DFT results

the gas-phase reaction HfCl3(Me-amd) → HfCl2(Me-amd) + Cl (Me-amd: N,N'-dimethylacetamidinato) was studied in a collision-limit estimate on ωB97M(2)//PBE0-D3(BJ) (remark: not checked against measurements), where its log10 of an upper bound on the high-pressure rate constant in s⁻¹ (200 °C) equals -39.2, its log10 of an upper bound on the high-pressure rate constant in s⁻¹ (300 °C) equals -29.5 and its log10 of an upper bound on the high-pressure rate constant in s⁻¹ (400 °C) equals -22.7.
Tris(dimethylamino)silane adsorbed on a-SiO₂ slab with 4.1 surface OH per nm² (1.45 nm² surface unit cell, gas-phase pressure of 10 Pa) was studied in transition-state theory on HSE06-D3(BJ)//r2SCAN+rVV10 (remark: not checked against measurements; one patch of a glass that a learned potential made; the slab has a lower form), where its log10 of the equilibrium fractional coverage by the intact molecule, ignoring reactions (250 °C) equals -3.7.
The reaction [C2H3O2]* + MoO2Cl2 → Cl* + [C2H3O2]MoO2Cl* at a full inhibitor layer of acetic acid (bound by AcOH + OH* → C2H3O2* + H2O; 5.4 per nm²), less one molecule per cell, on a-Al₂O₃ slab with 7.2 surface OH per nm² (1.11 nm² surface unit cell, gas-phase pressure of 10 Pa) was studied in transition-state theory on rev-vdW-DF2//r2SCAN+rVV10 (remark: not checked against measurements; one patch of a glass that a learned potential made; the reference layer relaxed to a lower form; the slab has a lower form; with estimated vibrations), where its log10 of the rate constant of the reaction from the adsorbed state in s⁻¹ (400 °C) equals 2.6.
Within RPBE-D3//r2SCAN+rVV10, Zr(NMe2)4 adsorbed on hydroxylated rutile SnO2(110), with 4.7 terminal OH and 4.7 bridging OH per nm² (coverage 0.78 per nm², reacted: ZrC8H26N4 (with H2 from the surface, on O)) (remark: not checked against measurements; depends on the slab's thickness; other products may be lower) is found to have a reactive adsorption energy from the gas (negative if exothermic) of -3.25 eV.
SrAg2Si2 (I4/mmm) (r2SCAN structure) was studied in LAK + Boltzmann transport with a constant mean free path (remark: the same calculation in r2SCAN missed its lab check; a component's sign depends on the scattering that is assumed), where its ordinary weak-field Hall coefficient at 295 K (negative if electron-like) (field along a) equals -0.624 ×10⁻¹⁰ m³/C, its ordinary weak-field Hall coefficient at 295 K (negative if electron-like) (field along c) equals 0.145 ×10⁻¹⁰ m³/C and its ordinary weak-field Hall coefficient at 295 K (negative if electron-like) (averaged over directions) equals -0.368 ×10⁻¹⁰ m³/C.
Within r2SCAN+rVV10, tetragonal (P42/nmc) ZrO2 with La on 3.12% of the cation sites and Ta on 3.12% of the cation sites (stress-free, one quasi-random Zr30LaTaO64 cell) (remark: this method missed its lab check) is found to have an energy relative to the polar Pca21 phase of 23.1 meV per formula unit.
Within ωB97X-D3(BJ), gaseous AsO(OH)2 (name: dihydroxooxoarsenic) is found to have a zero-point energy of 0.819 eV, a lowest harmonic wavenumber of 191 cm-1 and a highest harmonic wavenumber of 3842 cm-1.
Within ωB97M-V//ωB97X-D3(BJ), gaseous tBuCl (name: tert-butyl chloride) (remark: not checked against measurements) is found to have an adiabatic electron affinity (the anion is in loosely held pieces) of 0.29 eV and an anion vertical detachment energy (the anion is in loosely held pieces) of 3.12 eV.